DFT results

According to RPBE, a single Cu adatom on Co(0001) with Cr in a quarter of its top layer (remark: the added element's arrangement is assumed) has a shortest distance to an Co atom at the transition state of the lowest-barrier hop of 2.33 Å, an adatom z coordinate at the saddle point of the easiest hop, with the clean surface's topmost atom at z = 0 of 1.87 Å, a Bader partial charge at the lowest-barrier hop's transition state of -0.06 e and an absolute Hirshfeld spin moment of the adatom at the saddle point of the easiest hop of 0.03 Bohr magnetons.